{"formula": "hexagonal-diamond Ge", "sg": "P63/mmc", "case": "+3.6% biaxial strain in the (0001) plane, other dimensions held", "xc": "rev-vdW-DF2", "strain energy per atom [meV atom⁻¹]": 28.04, "mean in-plane stress (negative in compression) [GPa]": 4.742}
{"formula": "tetragonal C2GePb3", "sg": "I-4m2, no. 119", "xc": "LDA", "remark": "without LO-TO splitting", "highest-frequency Γ mode without LO–TO splitting [cm-1]": 507}
{"formula": "HfSe2", "case": "isolated sheet", "xc": "PBEsol", "mean nearest-neighbor separation [Å]": 2.659, "separation of the outermost nuclei along the surface normal [Å]": 3.146, "cell length a [Å]": 3.713, "average distance from the Se site to its 3 nearest neighbors [Å]": 2.659}
{"formula": "tetragonal O2PbZn", "sg": "P4/nmm, no. 129", "xc": "PBE+D3(BJ)", "hole conductivity effective mass (directional harmonic mean) [mₑ]": 0.768}